Calculated properties

hydroxyl-terminated monoclinic HfO2(-111) with 2.3 terminal and 2.3 bridged OH per nm², band of the bend of OH bonded to two Hf (the highest in wavenumber of 4 such; 2 modes per cell) at the reacting site after the step (O)2HfCl2* + H2O → (O)2HfCl(OH)* + HCl (earlier: HfCl4 binds at O-H and loses Cl as HCl, then the grafted group loses Cl as HCl to another O-H), 1.3 nm² cell
functional: r2SCAN+rVV10
remark: not checked against measurements; the product may have lower forms
per-cell infrared absorption intensity for light polarized normal to the surface: 1.8 km/mol

gaseous Mo(O2CH)2, name: bis(formato)molybdenum
functional: binary-encounter-Bethe (BEB) theory on G0W0 levels//ωB97X-D3(BJ)
remark: not checked against measurements
total electron-impact ionization cross section at the peak: 15.6 Å²
electron energy at which the ionization cross section peaks: 88 eV

post-reaction complex of the ligand exchange BHCl2 + AlH3 → BH2Cl + AlH2Cl in the gas phase, singlet
functional: r2SCAN-D4//ωB97X-D3(BJ)
remark: not checked against measurements
298 K enthalpy referenced to the isolated reactants: -221.3 kJ mol⁻¹

the aqueous cleavage of the In-P bond of In(OH)2(H2O)-PH2 (a cluster model of InP) by water, 6 further explicit waters, in pure water, hydrolysis
functional: PBE0-D3(BJ)/SMD//B3LYP-D4
remark: this method missed its lab check; the change with temperature is unreliable; the metal has fewer neighbors than in many solids, so may react far more easily than its film; the metal may hold too few waters; ωB97M-V's barriers on metals are below measured ones
log10 of the Eyring rate constant per bond (s⁻¹) in pure water at 80 °C: 1.2
log10 of the Eyring rate constant per bond (s⁻¹) in pure water at 160 °C: 3.0

Cl/Si0.5Ge0.5(100)-(2×1) with two Cl per dimer, one on each atom, F atom (bonded to Si of the surface) of reacted XeF2 (split into Xe (with no bond to the surface), F (on Ge and Si) and F (on Si)), coverage 0.82 per nm²
functional: PBEsol ΔSCF on r2SCAN+rVV10 geometries
remark: its lab check passed, but had no case like this; one random arrangement of the alloy; other products may be lower
F 1s binding energy (referenced to the vacuum level of the adsorbate-free surface, calibrated to one measured line): 690.64 eV

amorphous In-Zn oxide (In:Zn = 1:1), O atom (bonded to 2 In and 2 Zn; 3.80 Å from the defect) at interstitial H (charge -1; as a hydroxyl; nearest metals Zn at 2.3 Å, In at 2.5 Å, Zn at 2.5 Å, Zn at 2.7 Å and In at 3.0 Å)
functional: HSE06 on r2SCAN geometries
remark: such values missed their lab check; a learned potential made the glass; it may ionize in a larger cell; metals trap two of the electrons, and in HSE06 such forms are almost never as stable as charge +1; includes a lasting rearrangement of the glass
¹⁷O C_Q: 2.26 MHz

reaction of the F⁻ anion with SiH2(OH)–SnH3 (model compound for SiGeSn) that cleaves the Si–Sn linkage in water, 3 further explicit waters, etchant at 1 mol/L, associative path
functional: LC-ωPBE-D3(BJ)/SMD//B3LYP-D4
remark: this method missed its lab check; no saddle was found, so a constrained structure stands in for it
ΔG_TS1 relative to the sum of the isolated reactants (Si–F bond making, T = 25 °C): 42.2 kJ mol⁻¹

TS1 for Si–N cleavage by H3PO4 in the SiCN cluster model Si(OH)3-N(CH3)SiH3 in aqueous solution, 3 further explicit waters, etchant at 1 mol/L, associative path; at this point: Si-O forms
functional: B3LYP-D4/C-PCM
length of the Si–N bond to the leaving group: 1.874 Å
imaginary frequency magnitude: 67 cm⁻¹
incipient Si–O bond length: 2.502 Å
angle between the forming bond and the leaving-group bond: 174 degrees